DFT results

BaCa₂Bi₂ intermetallic (P3̄m1) was studied in GGA-PBEsol, where its θD from elastic constants equals 169.5 K.